DFT results

Within PW6B95-D3(BJ)//ωB97X-D3(BJ), the gas-phase protolysis Ti(CH3)Cl3 + (CH3)2NNH2 → Ti(CH3N(CH3)NH)Cl3 + CH4 (remark: the same calculation in ωB97M-V missed its lab check on transition metals' reaction enthalpies) is found to have a molar reaction enthalpy Δ_rH at T = 298 K of -169.9 kJ mol⁻¹.
the homogeneous gas-phase protolytic reaction between In(CH3O)F2 and CH3OH producing In(CH3O)2F and HF was studied in PBE0-D3(BJ)//ωB97X-D3(BJ), where its molar reaction enthalpy Δ_rH at T = 298 K equals 26.3 kJ mol⁻¹.
the metathesis reaction MoH2(O)Cl2 + AlH3 → MoH3(O)Cl + AlH2Cl in the gas phase was studied in PW6B95-D3(BJ)//ωB97X-D3(BJ) (remark: not checked against measurements), where its molar reaction enthalpy Δ_rH at T = 298 K equals -72.0 kJ mol⁻¹.
Within r2SCAN-D4//ωB97X-D3(BJ), the metathesis reaction WH(O)2Cl + SiH4 → WH2(O)2 + SiH3Cl in the gas phase (remark: not checked against measurements) is found to have a molar reaction enthalpy Δ_rH at T = 298 K of 73.0 kJ mol⁻¹.
the homogeneous gas-phase protolytic reaction between TaH2(CH3O)3 and H2 producing TaH3(CH3O)2 and CH3OH was studied in r2SCAN-D4//ωB97X-D3(BJ) (remark: the same calculation in ωB97M-V missed its lab check on transition metals' reaction enthalpies), where its molar reaction enthalpy Δ_rH at T = 298 K equals 153.0 kJ mol⁻¹.
Within PBE0-D3(BJ)//ωB97X-D3(BJ), the gas-phase protolysis Pt(CH3)3Cp + HI → Pt(CH3)2CpI + CH4 (remark: the same calculation in ωB97M-V missed its lab check on transition metals' reaction enthalpies) is found to have a molar reaction enthalpy Δ_rH at T = 298 K of -119.2 kJ mol⁻¹.
the gas-phase reaction HfCp2Cl2 + Si(OH)(NH2)3 → Hf(OSi(NH2)3)CpCl2 + CpH (second reactant: a molecular model of a silanol on nitride; surface modeled: silicon nitride) was studied in ωB97M-V//ωB97X-D3(BJ) (remark: not checked against measurements; the new group bends back onto the metal, which a surface may not allow), where its molar reaction enthalpy Δ_rH at T = 298 K equals -32.3 kJ mol⁻¹, its ΔG of reaction at 100 °C and 1 bar equals -27.2 kJ mol⁻¹, its ΔG of reaction at 200 °C and 1 bar equals -25.0 kJ mol⁻¹, its ΔG of reaction at 300 °C and 1 bar equals -22.6 kJ mol⁻¹ and its ΔG of reaction at 400 °C and 1 bar equals -20.0 kJ mol⁻¹.
Within ωB97M-V//ωB97X-D3(BJ), the gas-phase protolysis Ti(N(CH3)2)3Cp + HCl → Ti(N(CH3)2)3Cl + CpH (remark: this method missed its lab check on transition metals' reaction enthalpies) is found to have a molar reaction enthalpy Δ_rH at T = 298 K of -51.6 kJ mol⁻¹, a ΔG of reaction at 100 °C and 1 bar of -66.7 kJ mol⁻¹, a ΔG of reaction at 200 °C and 1 bar of -70.4 kJ mol⁻¹, a ΔG of reaction at 300 °C and 1 bar of -73.9 kJ mol⁻¹ and a ΔG of reaction at 400 °C and 1 bar of -77.2 kJ mol⁻¹.
Within ωB97M-V//ωB97X-D3(BJ), the homogeneous gas-phase protolytic reaction between Ta(CH3O)Cl4 and CH3OH producing Ta(CH3O)2Cl3 and HCl (remark: this method missed its lab check on transition metals' reaction enthalpies) is found to have a molar reaction enthalpy Δ_rH at T = 298 K of -28.1 kJ mol⁻¹, a ΔG of reaction at 100 °C and 1 bar of -17.6 kJ mol⁻¹, a ΔG of reaction at 200 °C and 1 bar of -14.6 kJ mol⁻¹, a ΔG of reaction at 300 °C and 1 bar of -11.6 kJ mol⁻¹ and a ΔG of reaction at 400 °C and 1 bar of -8.7 kJ mol⁻¹.
the gas-phase abstraction Si(CH3)3(N(CH3)2) + Cl → Si(CH3)3(N(CH2)(CH3)) + HCl was studied in PW6B95-D3(BJ)//ωB97X-D3(BJ), where its molar reaction enthalpy Δ_rH at T = 298 K equals -57.2 kJ mol⁻¹.
the homogeneous gas-phase protolytic reaction between CoCl2 and HCOOH producing Co(HCOO)Cl and HCl was studied in PBE0-D3(BJ)//ωB97X-D3(BJ) (remark: the same calculation in ωB97M-V missed its lab check on transition metals' reaction enthalpies), where its molar reaction enthalpy Δ_rH at T = 298 K equals 4.3 kJ mol⁻¹.
Within PW6B95-D3(BJ)//ωB97X-D3(BJ), the gas-phase protolysis HfCl3I + HI → HfCl2I2 + HCl (remark: the same calculation in ωB97M-V missed its lab check on transition metals' reaction enthalpies) is found to have a molar reaction enthalpy Δ_rH at T = 298 K of 13.9 kJ mol⁻¹.
Within r2SCAN-D4//ωB97X-D3(BJ), the gas-phase abstraction Co(acac)2 + CH3 → Co(CH3C(O)CHC(CH2)O)(acac) + CH4 (acac: acetylacetonate) (remark: the same calculation in ωB97M-V missed its lab check on transition metals' reaction enthalpies) is found to have a molar reaction enthalpy Δ_rH at T = 298 K of -52.9 kJ mol⁻¹.
Within PW6B95-D3(BJ)//ωB97X-D3(BJ), the gas-phase protolysis MoO(NH2)3Cl + NH3 → MoO(NH2)4 + HCl (remark: the same calculation in ωB97M-V missed its lab check on transition metals' reaction enthalpies) is found to have a molar reaction enthalpy Δ_rH at T = 298 K of 101.8 kJ mol⁻¹.
the gas-phase silylation TaH3Cp2 + SiH4 → TaH2(SiH3)Cp2 + H2 was studied in ωB97M-V//ωB97X-D3(BJ) (remark: not checked against measurements), where its molar reaction enthalpy Δ_rH at T = 298 K equals -25.7 kJ mol⁻¹, its ΔG of reaction at 100 °C and 1 bar equals -17.3 kJ mol⁻¹, its ΔG of reaction at 200 °C and 1 bar equals -15.1 kJ mol⁻¹, its ΔG of reaction at 300 °C and 1 bar equals -13.0 kJ mol⁻¹ and its ΔG of reaction at 400 °C and 1 bar equals -11.1 kJ mol⁻¹.
the gas-phase protolysis MoH2(EtCp)2 + CH3OH → MoH2(CH3O)(EtCp) + EtCpH (EtCpH: 1-ethylcyclopentadiene) was studied in ωB97M-V//ωB97X-D3(BJ) (remark: this method missed its lab check on transition metals' reaction enthalpies), where its molar reaction enthalpy Δ_rH at T = 298 K equals 145.2 kJ mol⁻¹, its ΔG of reaction at 100 °C and 1 bar equals 128.2 kJ mol⁻¹, its ΔG of reaction at 200 °C and 1 bar equals 124.0 kJ mol⁻¹, its ΔG of reaction at 300 °C and 1 bar equals 119.9 kJ mol⁻¹ and its ΔG of reaction at 400 °C and 1 bar equals 115.9 kJ mol⁻¹.